Calculated properties

Zn at a (10-12)[1-210] STGB in hcp Ru, substituting for Ru, 5.84 solute atoms per nm²
functional: DFT-r2SCAN
minimum Zn-Ru distance: 2.54 Å
shortest zinc-zinc distance: 2.70 Å
Q_Bader of solute Zn: 0.25 e
Δδ_n (normal expansion, relative to clean GB): -0.12 Å